Formula	Symmetry	Functional	Remark	Result
Ca3MoO6	P21/c	r²SCAN+rVV10	-	strongest Raman line above 50 cm⁻¹ 786 cm⁻¹; scattering efficiency of the strongest Raman line above 50 cm⁻¹ 489.4 10⁻⁹ per cm and steradian; scattering efficiency of all the Raman lines above 50 cm⁻¹, longitudinal ones aside 1068.7 10⁻⁹ per cm and steradian; share of the strongest Raman line in the spectrum's area 46 %; highest vibration at Γ, without the longitudinal shift 786 cm⁻¹
Hg3V2O8	Cmce, #64	r2SCAN meta-GGA	with a line 93% as strong at 884 cm⁻¹	strongest Raman line above 50 cm⁻¹ 344 cm⁻¹
Al2GeSe	I-42d	r2SCAN meta-GGA	-	strongest Raman line above 50 cm⁻¹ 310 cm⁻¹; scattering efficiency of the strongest Raman line above 50 cm⁻¹ 4538.8 10⁻⁹ per cm and steradian; scattering efficiency of all the Raman lines above 50 cm⁻¹, longitudinal ones aside 6688.1 10⁻⁹ per cm and steradian; share of the strongest Raman line in the spectrum's area 68 %; highest vibration at Γ, without the longitudinal shift 395 cm⁻¹
layered LiCoO2	-	r²SCAN+U	with a line 81% as strong at 505 cm⁻¹	strongest Raman line above 50 cm⁻¹ 613 cm⁻¹